First-principles data

r2SCAN gives In6Ga2PAs7 [Pm] a lattice parameter a of 5.954 Å, a length of lattice vector b of 4.222 Å and a length of lattice vector c of 16.95 Å. LDA predicts that Sc_Zr in zirconium germanate (ZrGeO4) [I-4m2] (1/5 substitution) has a total spin moment per cell of 0.999 μ_B and a highest spin magnetic moment among all atomic sites of 0.117 μ_B. PBEsol predicts that an AsGa3P2(11-20) slab [P3m1] (5.8 Å slab) has a valence band maximum below the vacuum level of 5.26 eV. LDA predicts that SSe7Sn4 [P1] has a mh* (harmonic average over directions) of 0.304 m_e and a mixing energy relative to SnS2 and SnSe2 in the I-42d structure of 1.551 meV per atom. PBEsol gives Ga5P2As3 [Cm] a me* of 0.06 m_e. r2SCAN predicts that neutral Va_As (site 2 of 5) in As5Ga3In3Sb [P3m1] (48-atom supercell, referenced to the pure elements) has a defect formation enthalpy ΔHf of 3.12 eV. As measured, HgSe (F-43m) has an ionisation energy of 5.8 eV (photoelectric threshold). PBEsol predicts that the (110) surface of zinc-blende HgSe [F-43m] (15.5 Å film) has a valence band maximum below the vacuum level of 5.32 eV. r²SCAN+D3(BJ) predicts that MoS2Se2W [Cm] has a mh* (harmonic average over directions) of 0.774 m_e. rev-vdW-DF2 gives As substituting for Te in CdHgSTe [R3m] (1 in 7) a theoretical occupied-unoccupied gap of 0.000 eV. PBEsol predicts that Sn3HfO8 [Pmmm] has a theoretical band gap of 1.62 eV. r²SCAN+rVV10 predicts that TiNbMo2 intermetallic [Imm2] has a DOS within ~0.2 eV of EF of 0.802 states/eV per atom and an average Fermi velocity of 4.485 10⁵ m/s. r²SCAN+rVV10 predicts that a 2D sheet of magnesium tin oxide (MgSn3O4) [Pmm2] (2 layers thick) (remark: doubtful) has an electron affinity (EA) of 3.81 eV.